Computed values

Crystal & Case & Method & Remark & Shortest C–H bond length [Å] & Largest bonded C–H distance [Å] & d_C-N [Å] & Vertical distance above the highest heavy atom of the adsorbate-free surface [Å] \\
\hline
pristine NiSi(010) in the Pnma setting with b as the smallest lattice parameter & C atom (bonded to 3 H and N; one of 8 alike) of intact adsorbed Sn(NMe2)4, coverage 0.44 per nm² & r2SCAN+rVV10 & the thin slab distorts; the surface is metastable, as it has a lower form; at best metastable, as a reacted form is lower & 1.09 & 1.10 & 1.45 & 5.1 \\